{"compound": "diamond cubic Si", "space_group": "Fd-3m", "system": "Au on Si's site, charge 0, spin 1/2, about C1 symmetry, nucleus: Au with 4 Si at 2.38 to 2.44 Å, part of the defect, 2.44 Å from the atom with the most spin", "method": "PBEsol on HSE06 geometries", "remark": "not the lowest state that a search found; the ground state is unsure", "net spin on the atom (in its Voronoi cell) [electrons]": 0.141}